DFT results

compound	space group	case	method	result
Au4In7Sb	P-43m	-	PET-OMAD-S (machine-learned potential)	lowest optical phonon at the zone centre (negative if imaginary) 41.85 cm⁻¹
Ir2MnGa	P4/mmm	constrained to the Ir2ZnGa lattice	HSE06 hybrid DFT	theoretical band gap 0.00 eV